Compound  Symmetry  System  Theory  Distance between Ge and its nearest neighbor Te in the +4 charge state [Å]  Distance of the Ge atom from the lattice site, charge +4 [Å]  Distance between Ge and its nearest neighbor Bi in the -2 charge state [Å]  Distance of the Ge atom from the lattice site, charge -2 [Å]
rhombohedral Bi3SbTe6  R-3m  germanium replacing tellurium, ordered alloy, Wyckoff position 6c coordinated by 3 Bi atoms at 3.07 Å on average  DFT-HSE06  2.75  1.53  2.87  0.26